| formula | space group | method | remark | ΔE_mix vs. I-4m2 KS8 and I-4m2 KSe8 [meV/atom] |
|---|---|---|---|---|
| KSe4S4 | I-4 | HSE06 hybrid DFT | doubtful: the cell and its end members may not have kept one structure | 22.65 |